When Mg2HgGe (Fm-3m, no. 225) is calculated with HSE06, the calculated electronic band gap is 0.00 eV.

We ran r2SCAN on CaRhIr2Ga4 (R-3m) and found that its heat of formation is -0.61 eV/atom.

When LiPu4F10 (P-1) is calculated with r2SCAN, the volume is 15.3 Å^3/atom.

We ran r2SCAN+rVV10 on K2TcBr2Cl4 (C2/m, no. 12) and found that its me* is 3.10 m₀.

When Li3PaNp2Te6 (C2/m, no. 12) is calculated with r2SCAN+rVV10, the DOS(EF) (with SOC) is 0.41 per eV per atom.

We ran r2SCAN+rVV10 on MoO2(TeO3) (P2_1/c, no. 14) and found that its calculated volume deformation potential of the minimum direct band gap is 6.38 eV and its hydrostatic bulk modulus is 35.9 GPa.

We ran r2SCAN+rVV10 on C14H16CuN4O5 (P-1) and found that its shortest N–H bond length is 1.01 angstrom, its shortest H–C bond length is 1.08 angstrom, its shortest C–O bond length is 1.26 angstrom, its shortest N–C bond length is 1.32 angstrom, its closest C–C contact distance is 1.38 angstrom and its shortest Cu–O bond length is 1.96 angstrom.

When VPd4Ag (Pmmm, no. 47) is calculated with r2SCAN, the net spin moment is 0.00 μB/atom.

We ran r2SCAN on Mn2VSn (Fm-3m, no. 225) and found that its Im ε_inter at ħω = 0.5 eV is 12, its Im ε_inter at ħω = 0.75 eV is 17, its Im ε_inter at ħω = 1 eV is 15, its Im ε_inter at ħω = 1.25 eV is 19, its Im ε_inter at ħω = 1.5 eV is 16 and its Im ε_inter at ħω = 2 eV is 29.

When SrNiPuO6 (C2/c, no. 15) is calculated with r2SCAN+U, the shortest Ni–O bond length is 1.88 angstrom, the shortest Pu–O bond length is 1.94 angstrom and the shortest Sr–O bond length is 2.49 angstrom.

We ran r2SCAN on Ba4Ag3Sn (Pmm2, no. 25) and found that its mean Bader charge on barium atoms is 1.13 e, its mean Bader charge on silver atoms is -1.05 e and its mean Bader charge on tin atoms is -1.34 e.

When Sc4AgAl3 (I4/mmm) is calculated with r2SCAN, the interband ε2 averaged over 800–2500 nm is 20.

We ran r2SCAN on Li2O2 (dilithium peroxide) (Cmce, no. 64) and found that its heat of formation is -1.47 eV/atom. In the lab, Li2O2 (P63/mmc) shows a formation enthalpy of -636 kJ/mol, or -1.65 eV/atom (298 K).

We ran r2SCAN on Sr4NiRh2C5 (C2/m, no. 12) and found that its elastic stiffness constant C11 is 118 GPa, its elastic stiffness constant C12 is 34.7 GPa, its elastic stiffness constant C13 is 85.9 GPa, its elastic stiffness constant C22 is 130 GPa, its elastic stiffness constant C23 is 40.3 GPa and its elastic stiffness constant C33 is 106 GPa.

When Sr3AlTi2O9 (P-3m1, no. 164) is calculated with r2SCAN, the bare Drude plasma energy is 1.89 eV, the lowest-energy plasmon is 1.05 eV, the transparency bandwidth above the plasmon resonance is 2.51 eV, the solar absorptance of an opaque sample is 81 %, the fraction of daylight transmitted by a 10-nm-thick film is 96 % and the hyperbolic bandwidth is 0.00 eV.

We ran r2SCAN on MnAuAl2 (P4/mmm, no. 123) and found that its volume is 14.9 Å^3/atom.